Relaxed structures from a DFT study of Ge on Al's site next to a vacancy of N in AlN (P63mc)

They can include metastable forms, forms that only their symmetry keeps from distorting, and reference structures, such as a clean host or a free molecule. Many lattices were held, and may come from another functional. Learned potentials proposed many of the starting structures, and made any amorphous part.

A supercell with the defect (79 Al, 1 Ge and 79 N atoms, charge -2), relaxed in r2SCAN:
159
Lattice="-12.4285 0 0 6.2142 -5.3817 9.9579 -1.5536 13.4542 0" pbc="T T T"
Al -12.444 1.744 0.013
Al -9.372 1.694 0.003
Al -3.165 1.861 0.005
Al -10.874 4.44 0
Al -12.395 7.128 0.009
Al -4.604 9.908 0.009
Al -6.201 12.571 0.009
Al -1.391 9.817 0.099
Al -3.156 12.731 0.11
N -7.764 -0.902 1.905
N -4.674 -0.893 1.909
N -9.333 1.784 1.904
N -6.23 1.79 1.894
N -3.134 1.818 1.912
N -0.022 1.796 1.922
N -10.878 4.47 1.9
N -7.772 4.476 1.88
N -4.67 4.486 1.871
N -1.561 4.486 1.895
N -9.32 7.165 1.893
N -6.21 7.18 1.877
N -3.103 7.175 1.877
N 0.011 7.158 1.906
N -10.875 9.853 1.903
N -7.768 9.87 1.886
N -4.65 9.879 1.902
N -1.642 -0.852 2.005
N -1.55 9.8 1.983
N -10.868 -0.883 2.327
Al -4.652 6.275 2.45
Al -1.565 11.671 2.431
Al -10.888 0.901 2.53
Al -7.787 0.883 2.489
Al -4.675 0.899 2.494
Al -1.577 0.926 2.541
Al -9.323 3.571 2.476
Al -6.218 3.582 2.467
Al -3.118 3.603 2.489
Al -0.008 3.585 2.493
Al -10.87 6.262 2.484
Al -7.764 6.272 2.457
Al -1.551 6.28 2.483
Al -9.322 8.97 2.47
Al -6.212 8.983 2.457
Al -3.113 8.957 2.511
Al 0.02 8.955 2.526
Al -10.88 11.657 2.503
Al -7.78 11.662 2.489
Al -4.692 11.664 2.536
N -4.637 6.263 4.33
N -6.216 8.986 4.341
N -9.268 -1.829 4.43
N -6.211 -1.794 4.392
N -3.137 -1.803 4.425
N -0.066 -1.825 4.409
N -7.771 0.898 4.397
N -4.665 0.896 4.397
N -1.562 0.917 4.434
N 1.549 0.975 4.449
N -9.313 3.598 4.378
N -6.207 3.583 4.362
N -3.104 3.593 4.386
N -0.004 3.607 4.399
N -7.756 6.279 4.351
N -1.547 6.28 4.382
N 1.556 6.272 4.377
N -9.313 8.964 4.365
N -3.129 8.953 4.4
N 0.01 8.958 4.416
Al 1.542 -0.9 4.794
Al -7.755 4.486 4.947
Al -9.317 7.178 4.94
Al -6.178 7.187 4.887
Al -7.762 -0.903 4.993
Al -4.673 -0.9 4.998
Al -1.57 -0.904 4.984
Al -9.315 1.812 4.998
Al -6.218 1.796 4.979
Al -3.118 1.803 4.996
Al -0.006 1.817 5.009
Al -4.661 4.487 4.965
Al -1.555 4.494 4.987
Al 1.563 4.487 4.982
Al -3.107 7.167 4.975
Al 0.008 7.169 4.99
Al -7.767 9.86 4.97
Al -4.673 9.855 4.994
Al -1.567 9.861 4.976
Al 1.568 9.856 4.994
N -6.124 7.201 6.724
N 1.548 -0.887 6.815
N -7.743 4.494 6.834
N -4.655 4.474 6.846
N -9.321 7.187 6.817
N -6.216 -3.602 6.865
N -3.114 -3.6 6.884
N -0.005 -3.599 6.882
N 3.105 -3.594 6.885
N -7.757 -0.894 6.892
N -4.669 -0.905 6.893
N -1.573 -0.896 6.892
N -6.207 1.794 6.874
N -3.114 1.797 6.891
N -0.008 1.812 6.904
N 3.129 1.819 6.901
N -1.546 4.487 6.887
N 1.575 4.495 6.888
N -3.081 7.172 6.854
N 0.017 7.168 6.888
Al -7.688 6.34 7.328
Al 0.008 -1.789 7.425
Al 3.088 -1.783 7.428
Al 1.562 0.895 7.428
Al -6.217 -1.818 7.483
Al -3.115 -1.818 7.479
Al -7.754 0.899 7.474
Al -4.662 0.889 7.476
Al -1.558 0.896 7.471
Al -6.199 3.598 7.474
Al -3.11 3.597 7.482
Al 0.016 3.605 7.481
Al 3.15 3.624 7.478
Al -4.649 6.278 7.479
Al -1.549 6.285 7.482
Al 1.591 6.298 7.474
Al -6.221 8.921 7.479
Al -3.114 8.954 7.468
Al -0.002 8.969 7.469
Al 3.106 8.965 7.485
N -0.002 -1.792 9.345
N 3.079 -1.749 9.344
N 1.568 0.927 9.345
N -4.516 6.196 9.298
N -4.717 -4.538 9.351
N -1.56 -4.5 9.367
N 1.534 -4.472 9.374
N 4.568 -4.365 9.371
N -6.222 -1.814 9.38
N -3.116 -1.848 9.378
N -4.638 0.85 9.373
N -1.543 0.884 9.37
N 4.675 0.891 9.372
N -6.14 3.492 9.362
N -3.075 3.557 9.374
N 0.042 3.614 9.378
N 3.189 3.649 9.382
N -1.51 6.287 9.374
N 1.602 6.322 9.381
Ge -7.13 6.759 9.609
Al -0.027 -3.59 9.946
Al -1.565 -0.924 9.936
Al 1.538 -0.87 9.928
Al 4.654 -0.907 9.947
Al 0.011 1.808 9.933
Al 3.133 1.821 9.938
Al -4.647 4.506 9.95
Al -1.543 4.495 9.947
Al -3.099 1.779 9.953
Al -3.124 7.152 9.954
